HSEsol+SOC run on PbAl2TiO6 (C2/c), (001) surface, 8.3 Å film finished: electron affinity χ = 3.20 eV
rev-vdW-DF2 run on Ga4In2Te3Se3 (Cm), isolated sheet, 1 monolayer (remark: doubtful) finished: electron affinity χ = 4.27 eV